## Cl interstitial in amorphous In-Ga-Zn-O (In:Ga:Zn = 10:1:1)
HISS results
remark: a learned potential made the glass; not checked against measurements; a lower hop is often missed; one hop doesn't show how mobile it is
std. dev. over sites of the minimum single-hop Cl migration energy, charge state -1: 0.70 eV

## pristine Ru(0001), band of the C-H stretch of CH3 bonded to N (the higher in wavenumber of 2 such; 2 modes per cell) at the reacting site before the step NMe2* → MeN=CH2* + H* (earlier: NMe2 is adsorbed alone), slab model with a cell area of 1.0 nm²
DFT (PBEsol) results
remark: not checked against measurements
out-of-plane IR intensity per cell: 37 km/mol

## HZO in No. 7, Rh_Hf defect, total magnetic moment 1 μB for q = -4 and 0 μB for q = -5, metastable configuration at q = -5
r2SCAN meta-GGA results
remark: it has rearranged away from the named sites; one charge is never the lowest (negative U); such values missed their lab check
Franck–Condon relaxation energy in charge state -4 after a vertical transition from charge state -5: 1.08 eV
Huang–Rhys factor S for relaxation in charge state -4 from the geometry of charge state -5: 38
effective harmonic phonon energy of the q = -4 potential energy curve in the -4/-5 configuration coordinate diagram: 23 meV
Franck–Condon relaxation energy in charge state -5 after a vertical transition from charge state -4: 0.98 eV
Huang–Rhys factor S for relaxation in charge state -5 from the geometry of charge state -4: 32
effective harmonic phonon energy of the q = -5 potential energy curve in the -4/-5 configuration coordinate diagram: 24 meV

## elementary step N2H4* → NH2NH* + H* on Cl-covered Ir(111) with 7.8 preadsorbed Cl atoms per nm², periodic surface cell of 1.03 square nanometres
optB88-vdW//rev-vdW-DF2 results
remark: the same calculation in rev-vdW-DF2 missed its lab check on clean surfaces' barriers; the barrier may be too high, as the path starts above the reactants' lowest state; the layer rearranges into a higher form than its reference, and a lower one may exist; the search may have missed a lower arrangement of the layer; any barrier to entering the layer is left out
ETS − E(gas-phase reactant): -0.53 eV

## Co(CH2CHCH2)(CO)3 adsorbed on the CH3-precovered (5.1 nm⁻²), Co/Si-terminated CoSi(100) surface, periodic surface cell of 1.56 square nanometres
optB88-vdW//rev-vdW-DF2 results
remark: the same calculation in rev-vdW-DF2 missed its lab check on clean surfaces
ΔE_ads (negative for stable adsorption): -1.39 eV

## amorphous gallium zinc oxide with an atomic Ga:Zn ratio of 1:2, O atom (neighbours Ga at 1.86 Å (which has 4 O), Ga at 1.87 Å (4 O), Zn at 1.96 Å (4 O)), quenched structure 5, no defects, broadening of 1 eV, energy axis shifted so the ZnO peak matches experiment
r2SCAN with half a core hole results
remark: such values missed their lab check; a learned potential made the glass
X-ray absorption onset E_onset at the O K edge (0.25 Mb criterion): 532.67 eV
O K-edge XAS centroid (528–548 eV): 539.22 eV
energy of the 1st of 2 peaks in the oxygen K-edge X-ray absorption spectrum: 534.2 eV
O K-edge NEXAFS peak energy (2nd peak out of 2): 538.8 eV

## bare monoclinic HfO2(-111), band of the rock of CH3 bonded to Si (mixed with the antisymmetric Si-C stretch of CH3 bonded to Si; the 3rd highest in wavenumber of 3 such; 3 modes per cell) at the reacting site after the step SiMe3Cl → SiMe3* + Cl*, 1.3 nm² cell
DFT (PBEsol) results
remark: not checked against measurements; the product may have lower forms
out-of-plane IR intensity per cell: 1.0 km/mol

## isolated Ag adatom at the A step of stepped Cu(111) (square microfacet)
DFT (PBEsol) results
remark: the same calculation in r2SCAN+rVV10 missed its lab check on barriers
Ed on the upper terrace (hop mechanism): 0.049 eV
activation energy for adatom hopping along the foot of the step: 0.228 eV
activation energy for hopping down over the step edge, starting at the upper edge: 0.536 eV
ΔEES for the hopping mechanism, ETS(descent) − ETS(terrace): 0.481 eV
step-descent barrier by exchange, from the upper step edge: 0.539 eV
excess energy of the exchange-descent transition state over the terrace-diffusion transition state: 0.485 eV